compound; space group; functional; result
orthorhombic IrNi2; Cmcm; r²SCAN + spin-orbit coupling; "orbital moments (spins along a, Ir) 0.085 μB; orbital moments (spins along b, Ir) 0.078 μB"
Ta4FeP; P4/mcc; r²SCAN + spin-orbit coupling; orbital moments (spins along a, Ta) 0.005 μB
tetragonal Al8Fe4Sr; I4/mmm; r²SCAN + spin-orbit coupling; "orbital moments (spins along c, Sr) -0.004 μB; orbital moments (spins along c, Fe) 0.065 μB; orbital moments (spins along a, Fe) 0.054 μB"
hexagonal Co7Cr; P-6m2; r²SCAN + spin-orbit coupling; orbital moments (spins along a, Cr) -0.002 μB
WMnIr2; P4/mmm; r²SCAN + spin-orbit coupling; "orbital moments (spins along c, W) -0.033 μB; orbital moments (spins along c, Ir) 0.045 μB; orbital moments (spins along [110], W) -0.032 μB; orbital moments (spins along [110], Ir) 0.054 μB"
CrBAsO; Pmc21; r²SCAN + spin-orbit coupling; "orbital moments (spins along c, Cr) -0.007 μB; orbital moments (spins along b, Cr) -0.008 μB"
tetragonal AlMn3Ti2; P4/mmm; r²SCAN + spin-orbit coupling; orbital moments (spins along a, Ti) -0.012 μB
hexagonal Al3CrSi2Y3; P-62m; r²SCAN + spin-orbit coupling; "orbital moments (spins along c, Y) -0.002 μB; orbital moments (spins along c, Cr) -0.014 μB; orbital moments (spins along b, Y) -0.003 μB; orbital moments (spins along b, Cr) -0.009 μB"
tetragonal Al5Fe2Ta; I4/mmm; r²SCAN + spin-orbit coupling; "orbital moments (spins along [110], Ta) -0.006 μB; orbital moments (spins along [110], Fe) 0.052 μB; orbital moments (spins along [1 −1 0], Fe) 0.059 μB"
gamagarite (Ba2FeHO9V2); -; r²SCAN + spin-orbit coupling; "orbital moments (spins along [−0.32 0 1], Fe) 0.015 μB; orbital moments (spins along b, Fe) 0.015 μB"
tetragonal Al2CoRh; P4/mmm; r²SCAN + spin-orbit coupling; "orbital moments (spins along c, Co) 0.019 μB; orbital moments (spins along a, Co) 0.018 μB"
tetragonal CoSiZr4; P4/mcc; r²SCAN + spin-orbit coupling; "orbital moments (spins along c, Zr) -0.005 μB; orbital moments (spins along a, Zr) -0.006 μB"
monoclinic CrNaS4Ti; Cm; r²SCAN + spin-orbit coupling; "orbital moments (spins along b, Cr) -0.014 μB; orbital moments (spins along [1 0 −0.44], Cr) -0.017 μB"
tetragonal CrPd14Sn; P4/mmm; r²SCAN + spin-orbit coupling; "orbital moments (spins along c, Cr) 0.026 μB; orbital moments (spins along a, Cr) 0.034 μB"
monoclinic NiS4V2; C2/m; r²SCAN + spin-orbit coupling; "orbital moments (spins along [−0.03 0 1], Ni) 0.073 μB; orbital moments (spins along [−0.03 0 1], V) -0.025 μB"
rhombohedral Co6Nb3Ta4; R-3m; r²SCAN + spin-orbit coupling; orbital moments (spins along [2 1 −2], Co) 0.066 μB
tetragonal Ni4PdPt4; I4/mmm; r²SCAN + spin-orbit coupling; "orbital moments (spins along c, Ni) 0.033 μB; orbital moments (spins along c, Pd) 0.014 μB; orbital moments (spins along c, Pt) 0.054 μB; orbital moments (spins along a, Ni) 0.040 μB; orbital moments (spins along a, Pd) 0.006 μB"
hexagonal Cu6Ni2Pd; P-6m2; r²SCAN + spin-orbit coupling; orbital moments (spins along c, Ni) 0.047 μB
orthorhombic Fe10Mo2Y; Immm; r²SCAN + spin-orbit coupling; "orbital moments (spins along b, Y) -0.006 μB; orbital moments (spins along b, Mo) 0.008 μB; orbital moments (spins along c, Mo) -0.004 μB"
orthorhombic Cu4NiPt3; Immm; r²SCAN + spin-orbit coupling; "orbital moments (spins along b, Ni) -0.004 μB; orbital moments (spins along [1 0 −0.39], Ni) 0.026 μB"
rhombohedral Fe8SnTi3; R3m; r²SCAN + spin-orbit coupling; "orbital moments (spins along c, Sn) 0.006 μB; orbital moments (spins along a, Sn) 0.008 μB"
monoclinic MnPS3; P21/c; r²SCAN + spin-orbit coupling; "orbital moments (spins along b, Mn) 0.006 μB; orbital moments (spins along [1 0 −0.26], Mn) 0.005 μB"
cubic AuCo6La12; Im-3; r²SCAN + spin-orbit coupling; "orbital moments (spins along c, La) -0.005 μB; orbital moments (spins along c, Au) -0.009 μB; orbital moments (spins along a, La) -0.004 μB; orbital moments (spins along a, Au) 0.000 μB"
tetragonal Bi2GdIO4; P4/mmm; r²SCAN + spin-orbit coupling; "orbital moments (spins along c, Gd) 0.016 μB; orbital moments (spins along [110], Gd) 0.016 μB"